Simulation summary

With rVV10, we obtain for orthorhombic TiSSe [Pmn21, No. 31] a softest optical mode frequency at q = 0 (negative if unstable) of -36.90 cm-1. Calculations on trigonal SrOs2O6 [P-31m, No. 162] ((0001) plane strained biaxially by +1.5%, remaining dimensions unchanged) with LDA yield a softest optical mode frequency at q = 0 (negative if unstable) of 104.5 cm-1. Calculations on trigonal ScYAlN3 [P-3m1, No. 164] (same cell size and shape as ScInAlN3) with LDA yield a computed bandgap energy of 0.00 eV. Calculations on orthorhombic ordered In0.5Ga0.5P0.75Sb0.25 [Cmm2, No. 35] with AK13 yield an electron effective mass of 0.12 m0. With r2SCAN, we obtain for tetragonal CsLiOsO4 [I-4, No. 82] a formation energy of -1.48 eV atom⁻¹. With PET-OMAD-S (machine-learned potential), we obtain for orthorhombic Hf4CN3 [Pmmm, No. 47] a mean atomic volume of 11.6 Å^3/atom. With HSE06, we obtain for hexagonal ordered Lu2CS0.5Se0.5 [P-6m2, No. 187] (same cell size and shape as Sc4C2SSe) a mean density of states in a window of roughly ±0.2 eV centred on EF of 0.033 states/eV per atom. With HSE06, we obtain for rhombohedral SnZnS2 [R-3m, No. 166] a formation energy of -0.45 eV atom⁻¹.